Computed values

DFT (LDA) predicts that C$_{16}$H$_8$Br$_8$GaS$_4$Se$_8$ in C2/c, #15 has a calculated energy gap of 0.00 eV. rev-vdW-DF2 predicts that YSeCl in Pmmn, #59 (remark: doubtful) has a hole effective mass (harmonic mean over directions) of 0.679 m_e. GFN1-xTB (tight binding) gives TaIr$_7$ in Fm$\bar{3}$m, #225 a lowest ω$_{opt}$(Γ) (< 0 if imaginary) of 87.03 1/cm. PBEsol+DMFT predicts that RuCuZn$_2$ in P4$_2$/mmc, #131 has a highest long-lived on-site d-electron moment in the paramagnetic (PM) phase of 0.429 μ_B, a largest equal-time local magnetic moment of any d shell of 1.463 μ_B and a m*/m$_{band}$ of 1.381. DFT (r2SCAN) predicts that LaOs$_2$Zn$_2$C in P4/mmm, #123 has a single-crystal elastic constant C33 of 245.2 GPa, a single-crystal elastic constant C44 of 83.53 GPa, a ν$_{VRH}$ of 0.260, an aggregate compressional wave velocity V$_P$ of 5.181 km/s, a v$_t$ (polycrystal) of 2.951 km/s and a Debye temperature Θ$_D$ from the average sound velocity of 388.2 K. MACE-MPA-0 (machine-learned potential) gives Mg5SSe4 in Immm a bulk elastic modulus of 63 GPa. rev-vdW-DF2 predicts that MoReTe$_4$ in P$\bar{6}$m2, #187 has a density of 8.586 g cm⁻³, an avg. NN distance r$_{NN}$ of 2.718 Å, a cell parameter a of 3.593 Å, a unit-cell parameter c of 13.71 Å and a mean bond length between the Te site and its 3 nearest neighbours of 2.718 Å. DFT (r2SCAN) predicts that SrCaPb$_2$Te$_4$ in Imma, #74 (Imma-type order, 62% pairs of dissimilar atoms) has an E$_{form}$ of -1.23 eV atom⁻¹. hybrid DFT (HSE06) predicts that Au$_7$Cu$_2$ in C2/m, #12 has a DOS within ~0.2 eV of E$_F$ of 0.242 states/eV per atom. r²SCAN+D3(BJ) gives C$_{16}$H$_6$Cl$_2$N$_4$ in P2$_1$/c, #14 (under 1 GPa pressure) (remark: without LO-TO splitting) an ω$_{max}$(Γ) of 3211 1/cm. hybrid DFT (HSE06) gives LaBiGeN2O2 in P3m1 (on the lattice of LaLuGeN2O2) a calculated minimum direct energy gap of 2.366 eV. optB86b-vdW gives Ba3Nb2TiO9 in P-3m1 (remark: doubtful: it includes the strain energy of another functional's geometry) an E$_{form}$ of -3.26 eV atom⁻¹. DFT (r2SCAN) gives CuAlBr$_4$ in I$\bar{4}$, #82 a Voigt–Reuss–Hill shear modulus of 7.42 GPa, a Young's modulus (Voigt–Reuss–Hill average) of 18.06 GPa, a single-crystal elastic constant C11 of 16.51 GPa, a single-crystal elastic constant C12 of 2.98 GPa and a single-crystal elastic constant C13 of 10.42 GPa. mTASK gives C$_{12}$H$_4$Br$_4$O$_2$ in P2$_1$/c, #14 (under 2 GPa pressure) a calculated energy gap of 1.22 eV. DFT (PBEsol) gives Y4Ir7Si6 in Im-3m (remark: without LO-TO splitting) an ω$_{max}$(Γ) of 369 1/cm. DFT (r2SCAN) predicts that BaCdSn$_2$O$_6$ in R32, #155 has a CBM effective mass of 0.21 m_e. hybrid DFT (HSE06) predicts that MgGa$_2$S$_2$Se$_2$ in P1, #1 has an E$_{form}$ of -0.98 eV atom⁻¹. DFT (PBEsol) gives CdSnCl$_6$ in R$\bar{3}$, #148 a single-crystal elastic constant C33 of 54.52 GPa, a single-crystal elastic constant C44 of 17.84 GPa, a median energy of optical transitions of 7.298 eV, a ν$_{VRH}$ of 0.262, an aggregate compressional wave velocity V$_P$ of 3.458 km/s and a v$_t$ (polycrystal) of 1.963 km/s. WC predicts that RuPdP in F$\bar{4}$3m, #216 (remark: doubtful: it includes the strain energy of another functional's geometry) has an E$_{form}$ of -0.48 eV atom⁻¹. DFT (r2SCAN) gives MnAu$_3$Cd in P2$_1$/m, #11 a mean bond length between the Cd site and its 12 nearest neighbours of 2.935 Å. PET-OMat-S (machine-learned potential) predicts that Hf3Co3Cu4 in P3m1 has a bulk elastic modulus of 112 GPa. MS-PBEl predicts that Ag$_3$InSnBi in R3, #146 has a DOS within ~0.2 eV of E$_F$ of 0.353 states/eV per atom. MACE-MPA-0 (machine-learned potential) predicts that Zr$_3$VTa$_6$Si$_8$ in P1, #1 has an E$_{form}$ of -0.70 eV atom⁻¹. BLYP predicts that Na$_2$TlPO$_4$ in I$\bar{4}$2m, #121 (remark: doubtful: it includes the strain energy of another functional's geometry) has an E$_{form}$ of -1.98 eV atom⁻¹.